Computed values

| Compound | Theory | Remark | Energy change for site exchange with a surface atom [eV] |
|---|---|---|---|
| single Co adatom on the Cu(100) surface alloy with 25 at.% Ni in the outermost layer | r2SCAN+rVV10 | the added element's arrangement is assumed | -0.104 |
| single Mo adatom on the Ta(110) surface alloy with 25 at.% Si in the outermost layer | r2SCAN+rVV10 | the added element's arrangement is assumed | -0.626 |